First-principles data

1. K$_{5}$H$_{4}$F (space group Immm, orthorhombic), (1 0 0)-oriented surface, film 5.9 angstroms in thickness: HISS ionization potential 4.39 eV
2. cadmium selenide (space group Pmmn, orthorhombic), Se-site S (S$_\text{Se}$) (site 1 of 2), substitution level 1/12: DFT-r2SCAN lattice parameter a 4.331 Å, unit-cell parameter b 13.42 Å, c 6.384 Å, mean dopant–neighbour distance over the 4 closest atoms 2.546 Å, change in average atomic volume -1.544 %
3. V$_{4}$Cr (space group R$\bar{3}$m, rhombohedral): HSEsol N(E) within ~0.2 eV of E$_{F}$ 1.003 states/eV per atom
4. Ni$_{2}$Al$_{5}$, film with its surfaces parallel to the (001) planes, ~10 Å thick, outermost Al replaced by In: HISS work function Φ 4.61 eV
5. MgScCo4B4 (space group P4/mmm), Ag substituting for Mg, 1 in 4: DFT-HSE06 substitution energy 1.40 eV
6. ordered Ba$_{0.5}$Ca$_{0.5}$ZnSn (space group P$\bar{3}$m1, trigonal), (11$\bar{2}$0)-oriented surface, film 7.0 angstroms in thickness: DFT-PBEsol average nearest-neighbor distance 2.889 Å, z$_{max}$ − z$_{min}$ of the slab's atomic positions 5.046 Å, minimum nearest-neighbour distance 2.683 Å
7. Sr$_{2}$Au$_{2}$Al (space group Fdd2, orthorhombic), (1 0 0)-oriented surface, film 10.8 angstroms in thickness: DFT-r2SCAN work function Φ 2.88 eV
8. ordered ZnAs$_{0.25}$P$_{1.75}$ (space group P1, triclinic): DFT-HSE06 (remark: doubtful: it includes the strain energy of another functional's geometry) ΔH$_{f}$ -0.29 eV/atom
9. BaGeAs2 (space group I-42d): r2SCAN+D3(BJ)-ATM V/N 28.0 Å³/atom
10. Co$_{4}$NiAl$_{5}$ (space group P4/mmm, tetragonal), (1 0 1)-oriented surface, film 11.0 angstroms in thickness: MEAM (force field) surface energy σ 2.05 J/m²
11. Zr$_{2}$MoGe$_{2}$ (space group P4/mbm, tetragonal), (1 0 0)-oriented surface, film 10.2 angstroms in thickness: rev-vdW-DF2 (remark: doubtful: it includes the strain energy of another functional's geometry) surface energy σ 2.31 J/m²
12. tin carbide (space group R$\bar{3}$m, rhombohedral), Sn-site Li (Li$_\text{Sn}$), substitution level 1/14: TPSS (remark: doubtful: it includes the strain energy of another functional's geometry) substitution energy -0.97 eV
13. GdRu$_{2}$B$_{2}$ (space group Fddd, orthorhombic), (0 0 1)-oriented surface, film 9.7 angstroms in thickness: DFT-HSE06 net magnetic moment μ 1.40 μ_B/atom
14. Co8PdPtNi4 (space group Pm): v2-sregTM net magnetic moment μ 1.24 μ_B/atom
15. ordered ZnS$_{0.2}$Te$_{0.8}$ (space group Cm, monoclinic), Te-site I (I$_\text{Te}$) (site 2 of 2), substitution level 1/12: DFT-HSE06 theoretical largest energy gap near the Fermi level 1.862 eV, theoretical electronic gap between occupied and empty levels 0.000 eV
16. IrPt$_{4}$Pd$_{3}$ (space group I4/mmm, tetragonal), (1 0 0)-oriented surface, film 7.8 angstroms in thickness: DFT-r2SCAN (remark: doubtful: the cells may differ in a second way, such as a distortion that only some of them made, so their differences needn't come from the stated change) surface energy σ 2.07 J/m²
17. ordered Sn$_{0.25}$Ge$_{0.25}$Si$_{0.5}$C (space group I$\bar{4}$, tetragonal): SevenNet-0 (machine-learned potential) Debye temperature (elastic) 657.0 K
18. BiRhF$_{6}$ (space group R$\bar{3}$, rhombohedral), Bi-site Hf (Hf$_\text{Bi}$), substitution level 1/4: DFT-PBEsol substitution energy -5.36 eV
19. Mo$_{2}$GaB (space group P6$_{3}$/mmc, hexagonal): vdW-DF3-opt2 N(E) within ~0.2 eV of E$_{F}$ 0.520 states/eV per atom
20. zinc indium sulfide, In-site Hg (Hg$_\text{In}$) (4-fold site) in a sheet, substitution level 1/8: DFT-r2SCAN (remark: doubtful) work function Φ 5.91 eV
21. CrAl$_{4}$, film with its surfaces parallel to the (101) planes, approximately 12 Å in thickness, {215}-oriented with respect to the parent tetragonal axes: DFT-PBEsol work function Φ 4.26 eV
22. Hf$_{6}$Ga$_{2}$N (space group P4/mmm, tetragonal): DFT-PBEsol V/N 17.8 Å³/atom
23. gold (space group R$\bar{3}$m, rhombohedral), (0001)-oriented surface, film 7.1 angstroms in thickness: r2SCAN+SOC work function Φ 5.21 eV [experiment: Au (phase not stated): work function 5.1 eV (typical value, very clean surface)]
24. TaMoRuCoRh$_{4}$ (space group Amm2, orthorhombic): SOGGA V/N 13.5 Å³/atom
25. Sc$_{2}$RuZn$_{2}$ (space group I4/mmm, tetragonal), (1 1 0)-oriented surface, film 9.1 angstroms in thickness: DFT-PBEsol N(E) within ~0.2 eV of E$_{F}$ 0.633 states/eV per atom
26. TiNb2Mo (space group Fm-3m), (110) surface, 4.5 Å film: DFT-r2SCAN work function Φ 4.36 eV
27. YPdAs$_{2}$ (space group P4/nmm, tetragonal), (1 0 1)-oriented surface, film 11.1 angstroms in thickness: TM work function Φ 4.54 eV
28. Se$_{2}$Cl (space group C2/m, monoclinic), Se-site Sb (Sb$_\text{Se}$) (3-fold site), substitution level 1/24: r2SCAN+D3(BJ) theoretical largest energy gap near the Fermi level 0.582 eV, theoretical electronic gap between occupied and empty levels 0.000 eV
29. HfZr2TiN4 (space group C2/m), (010) surface, 4.7 Å film: AM05 work function Φ 2.71 eV
30. HfV$_{2}$O$_{6}$ (space group C2/m, monoclinic), vanadium-site Al (Al$_\text{V}$), substitution level 1/6: DFT-PBEsol theoretical electronic gap between occupied and empty levels 0.067 eV
31. Ba$_{4}$OBr$_{6}$ (space group P6$_{3}$mc, hexagonal), Ba-site Sr (Sr$_\text{Ba}$) (10-fold site), substitution level 1/16: PET-OMat-S (machine-learned potential) substitution energy 0.24 eV
32. In$_{3}$AsSSe$_{2}$ (space group Pmn2$_{1}$, orthorhombic): DFT-HSE06 V/N 29.6 Å³/atom